{"formula": "boron nitride", "case": "PKA on the B sublattice, hexagonal BN structure, bonded to 3 N, 192-atom cell at 0 K, at r2SCAN+rVV10's lattice, kicked about 3° off [-1010], 3° from pointing at a bonded neighbour, on a line that passes 0.1 Å from the N atom 1.4 Å ahead", "xc": "r²SCAN molecular dynamics", "greatest kinetic energy of any other atom (after a recoil of 39.1 eV) [eV]": 28.0, "greatest kinetic energy of any other atom (after a recoil of 42.8 eV) [eV]": 31.1}